[r2SCAN+rVV10] InMe3 adsorbed on hydroxylated MgO(111), with 13.1 bridging OH per nm², intact molecule, surface coverage 1.09 nm^-2: Bader net charge on the adsorbed molecule or its fragments = -0.08 e, adsorption-induced change in vacuum level, ΔE_vac = 1.53 eV
[LAK on r2SCAN geometries] amorphous In-Ga-Zn oxide (In:Ga:Zn = 3:2:1), O atom (bonded to 2 In and 1 Ga; 3.04 Å from the defect) at interstitial H (charge -1; as a hydroxyl; nearest metals Ga at 2.6 Å, Ga at 2.6 Å, In at 2.6 Å, Ga at 2.6 Å and In at 2.7 Å) (remark: such values missed their lab check; a learned potential made the glass; it may ionize in a larger cell; metals trap two of the electrons, and in HSE06 such forms are almost never as stable as charge +1): ¹⁷O quadrupolar coupling constant C_Q = 4.63 MHz
[HSE06 ΔSCF on r2SCAN+rVV10 geometries] amorphous SiO₂ bearing 4.1 OH groups per square nanometer, C atom (in C2H5OSi; bonded to 2 H, O and C) of the adsorbed product of the step O-H* + (O)2Si(OEt)2* → (O)3Si(OEt)* + EtOH (earlier: Si(OEt)4 binds at O-H and loses OEt as EtOH, then the grafted group loses OEt as EtOH to another O-H), at a coverage of 0.69/nm² (remark: its lab check passed, but had no case like this; one small patch, and a learned potential made the glass; the surface is metastable, as it has a lower form; the product may have lower forms): EB(C 1s) (adsorbate-free surface E_vac = 0, calibrated to one experimental line) = 292.06 eV
[HSE06 on r2SCAN geometries] MgZnO2 (Pmc21) with W on 12.5% of the Zn sites (2.6×10²¹ cm⁻³), ordered alloy, periodic array of neutral dopants, at the undoped r2SCAN lattice, site symmetry m, no spin-orbit coupling (remark: not checked against measurements; the host is distorted throughout the cell; another form is close in energy, and other methods may prefer it): computed gap between occupied and unoccupied bands of the doped supercell at the sampled k-points = 2.155 eV
[r²SCAN] a-Ga-Zn-O (cation ratio Ga:Zn = 1:1), Zn atom (neighbours O at 1.92, 2.11 and 2.14 Å; H at 1.57 Å; nearest metal Ga at 2.85 Å; 1.57 Å from the defect) at an O vacancy holding one H (charge -1; as H on metal; the missing O was bonded to 1 Ga and 2 Zn; nearest metals Zn at 1.5 Å, Zn at 2.1 Å, Ga at 2.7 Å, Ga at 2.9 Å and Ga at 3.4 Å) (remark: such values missed their lab check; a learned potential made the glass; metals trap two of the electrons): ⁶⁷Zn NMR quadrupolar coupling parameter C_Q = -31.6 MHz, quadrupole asymmetry parameter η = 0.66
[RPBE//r2SCAN+rVV10] 5-coordinate surface site on α-AlF₃(011̄2), reaction Al* + 3 F* + 3 H2O(g) → Al vacancy + Al(OH)3(g) + 3 HF(g) at a top Al atom (originally bonded to 5 F), lateral cell area of 1.92 nm² (remark: r2SCAN+rVV10 missed its lab check on which materials etch): overall reaction energy, normalized per atom removed = 4.71 eV
[LC-ωPBE] threefold-coordinated Ge with two Si and one Ge neighbours and an unpaired dangling bond, near SiO₂ on relaxed Si₀.₂₅Ge₀.₇₅(001), 0.9 Å into the Si0.25Ge0.75 from interface 1, total charge 0, reaction: Ge• + H2O → Ge-OH + H (remark: one path at one site in one model; the released atom ends up bonded, not free; not checked against measurements): formation energy of the initial state from the neutral dangling bond and gas-phase H₂O = -0.01 eV, transition-state energy relative to the isolated neutral dangling bond and gas-phase H₂O = 1.28 eV
[RPBE ΔSCF on r2SCAN+rVV10 geometries] bare Rh(111) slab, Cl atom (bonded to Mo, and to 2 Rh of the surface; one of 2 alike) of intact adsorbed MoCl5, at a coverage of 1.01/nm² (remark: its lab check passed, but had no case like this; includes a rearrangement of the slab): Cl 2p3/2 BE (vs. EF, one-point calibration to experiment) = 198.66 eV
[LAK on r2SCAN geometries] amorphous mixed oxide of indium, gallium and zinc in the atomic proportions 1:4:1, Ga atom (bonded to 5 O; to 6 O without the defect; 2.18 Å from the defect) at an O vacancy holding one H (charge -1; as H on metal; the missing O was bonded to 1 In, 1 Ga and 2 Zn; nearest metals Zn at 1.9 Å, Zn at 2.0 Å, Ga at 2.2 Å, In at 2.2 Å and Ga at 3.4 Å) (remark: such values missed their lab check; a learned potential made the glass; metals trap two of the electrons, and in HSE06 such forms are almost never as stable as charge +1; includes a lasting rearrangement of the glass): C_Q (e²qQ/h) of ⁷¹Ga = 18.8 MHz
[r2SCAN with HSE06 band edges] ceria (CeO₂) (Fm3̄m), Pd at an interstitial site (Pdᵢ) (remark: a lower state may be missing; such peaks were too low in GaN): peak emission energy Eem for hole capture at charge +1 (if radiative) = 1.30 eV
[harmonic transition-state theory on rev-vdW-DF2] reaction Ru(PhEt)(chd)* → Ru(chd)* + PhEt* on Ru(10-15) precovered with 5.9 O per nm², 1.69 nm² cell, PhEt: ethylbenzene, chd: 1,3-cyclohexadiene (remark: this method missed its lab check on clean surfaces' barriers; a bond is so stretched that an adsorbate may be little more than its pieces; the layer rearranges into a higher form than its reference, and a lower one may exist; the search may have missed a lower arrangement of the layer; may be too fast, as any rise to the separated fragments isn't counted): log10 kf(200 °C) in s⁻¹ = 13.0, log10 kf(300 °C) in s⁻¹ = 13.1, log10 kf(400 °C) in s⁻¹ = 13.1
[ωB97X-D3(BJ)] ZrHCl₃ + SiH₄ → ZrH₂Cl₂ + SiH₃Cl (gas-phase ligand exchange): 298 K reaction entropy at 1 bar = 18.3 J/(mol K), ZPE correction to ΔH_rxn = -1.5 kJ/mol
[ωB97X-D3(BJ)] first-order saddle point along the gas-phase abstraction path from ZrF₄ + GeH₃ to ZrF₃ + GeH₃F, reaction path with 2S+1 = 2: breaking zirconium–fluorine bond distance = 2.24 angstrom, Mayer bond index of the breaking Zr···F bond = 0.27, d(Ge–F) of the forming bond = 1.84 angstrom, Mayer bond order of the forming Ge-F bond = 0.62
[LAK on r2SCAN geometries] amorphous form of InGaZnO₄, O atom (bonded to 4 Zn; 3.19 Å from the defect) at an O vacancy with one H 3.5 Å away (charge -1; as H on metal; the missing O was bonded to 3 In and 1 Zn; the metals nearest to the vacant site are Zn at 1.5 Å, Zn at 1.7 Å, Zn at 1.8 Å, Zn at 2.4 Å and Zn at 3.2 Å) (remark: such values missed their lab check; a learned potential made the glass; metals trap two of the electrons, and in HSE06 such forms are almost never as stable as charge +1; includes a lasting rearrangement of the glass): ¹⁷O quadrupolar coupling constant C_Q = 0.86 MHz
[a collision-limit estimate on ωB97M-V//PBE0-D3(BJ)] gas-phase reaction [ZnHMe]2 → 2 ZnHMe (remark: not checked against measurements): common logarithm of an upper bound on the high-pressure-limit rate constant in s⁻¹ at 200 °C = 12.4
[PBE0-D3(BJ)/SMD//B3LYP-D4] the aqueous cleavage of the Al-P bond of AlCl2(H2O)-PH2 (a cluster model of AlP) by OH⁻, 3 further explicit waters, etchant at 1 mol/L, hydrolysis (remark: this method missed its lab check; includes the metal's uptake of water; the metal may hold too few waters): Gibbs energy change ΔG for forming the prereaction complex from the separated reactants at 25 °C = -78.8 kJ/mol, ΔGTS (relative to separated reactants, Al-P breaking, H transfer, T = 25 °C) = -27.2 kJ/mol, ΔG of the product complex vs. separated reactants (25 °C) = -141.0 kJ/mol